First-principles data

Compound; Space group; Method; c44 [GPa]; ν_VRH; Aggregate compressional wave velocity VP [km/s]; Polycrystalline shear wave velocity [km/s]; Debye temperature ΘD from the average sound velocity [K]
CuBaAs; P6̄m2, hexagonal; PBEsol; 31.59; 0.241; 4.137; 2.416; 276.1